Calculated properties

We ran HSE06 on hexagonal SrPdP(112̄0) surface (P6̄m2) (8.2 Å slab) and found that its calculated band gap is 0.00 eV.